Calculated properties

Within SevenNet-l3i5 (machine-learned potential), orthorhombic nickel monogermanide(001) surface (5.8 Å film) is found to have a γ_surf of 0.97 J/m².
Within LDA, ordered PtGe₀.₅Si₀.₅(010) surface [Pmc2₁] (18.3 Å film) (remark: doubtful: it includes the strain energy of another functional's geometry) is found to have a γ_surf of 2.08 J/m².